Computed values

Crystal  Symmetry  Method  DOS near EF (about ±0.2 eV) [states/eV per atom]  Near-EF spin polarization [%]  Highest spin moment of any atom [μ_B]
trigonal DyCa2S3  P-3m1  r²SCAN  0.994  -82.90  4.428